Computed values

(100) orthorhombic TlIn₄I₅ surface (space group Immm), 7.2-Å-thick slab by WC => ionization energy 4.5 eV
tetragonal Ta₅W₄Ru (space group P4/mmm) by r2SCAN+rVV10 => cell volume per atom 16 Å^3/atom
cubic magnesium methanide (Mg₂C) (space group Fm3̄m), point defect Y_{Mg}, 1 out of 32 by PBEsol (remark: doubtful: the moment doesn't fit the electron count, so bands are partly filled on this k-mesh) => calculated widest band gap in the vicinity of the Fermi level 0.738 eV, calculated ε(lowest unoccupied) − ε(highest occupied) 0.000 eV
monoclinic Ba₆NO₃F₂ (space group C2/m), point defect La_{Ba} (site 2 of 2), 1 out of 18 by HSE06 => density of electronic states g(E) within roughly 0.4 eV on either side of the Fermi level 0.213 states/eV per atom
tetragonal C3A (Ca₃Al₂O₆) (space group I4/mmm), (101) surface plane, 3.6-Å-thick slab by r2SCAN+D4 => ionization energy 5.7 eV
orthorhombic Sr₄Zn₃Ga (space group Pmm2), neutral point defect Gaᵢ, simulation box of 32 atoms by r2SCAN => density of electronic states g(E) within roughly 0.4 eV on either side of the Fermi level 0.731 states/eV per atom
monoclinic Ga₁₉Sn₂P₁₅Sb₆ (space group Cm), far configuration by r2SCAN => unit-cell edge length a 7.010 angstrom, lattice constant b 12.13 angstrom, c 23.08 angstrom, closest separation of the Sn atom pair 6.534 angstrom
(101) tetragonal Al₈Si surface (space group I4/mmm), 10.8-Å-thick slab by HSE06 => calculated band gap E_g 0.0 eV
Ga2SeS (space group Pm), sheet, 2 layers by r2SCAN+D3(BJ) => electron affinity 3.7 eV
(110) cubic PdNiZnIn surface (space group F4̄3m), 6.5-Å-thick slab by vdW-DF-cx => electron work function 4.7 eV
(112̄0) trigonal ordered Rb₀.₅K₀.₅ZnP surface (space group P3̄m1), 8.1-Å-thick slab by LDA => electron affinity 2.2 eV
orthorhombic ScAgZrSe₄ (space group Imma), point defect N_{Se} (next to 1 Ag, 2 Sc and 1 Zr), 1 out of 32 by HSE06 => ΔE_sub 2.0 eV